* γ-MgH2 in Pbcn, -2% biaxial strain in the (001) plane: HSE06 hybrid DFT calculated smallest direct gap 4.998 eV